Computed values

Q: What does r2SCAN+rVV10 give for the (11-1) facet of CuSn2As3 in Cc?
A: The surface formation energy is 0.73 J/m^2.

Q: What does r2SCAN+U+rVV10 give for TiO(NO3)2 (titanium oxynitrate) in Fdd2?
A: The modulus of rigidity (G) is 27 GPa and the Young's modulus is 68 GPa.

Task: estimate the r2SCAN+rVV10 result for Cu3Ga3Te4Se2 in C2.
Answer: crystallographic density Dx 5.90 g/cm^3, E_hull (compound itself excluded from the hull) 17 meV/atom and E_coh per atom 3.46 eV atom⁻¹

Q: What does r²SCAN give for PbSb2O6 (lead metaantimonate) in P-31m?
A: The crystallographic density Dx is 6.83 g/cm^3, the E_hull (compound itself excluded from the hull) is -84 meV/atom and the E_coh per atom is 4.29 eV atom⁻¹.

Task: estimate the r2SCAN+U result for SrNiP2O7 in P21/c.
Answer: calculated minimum direct band gap 3.85 eV

Q: What does r²SCAN give for Mg2V2O7 (magnesium pyrovanadate) in C2/m?
A: The bulk modulus K is 114 GPa.

Q: What does HSE give for La6MgO4(PO4)4 in P-1?
A: The total magnetic moment per atom is 0.00 μ_B/atom.

Q: What does r²SCAN give for Zr27CuC26 in Fm-3m (no spin)?
A: The volume per atom is 13.3 Å^3/atom.